Simulation summary

Compound, Space group, Case, Functional, D(E) averaged from about 0.2 eV below to about 0.2 eV above EF [states/eV per atom]
NbSnS3Se, P3m1, on the lattice of VSnS3Se, DFT (LDA), 0.404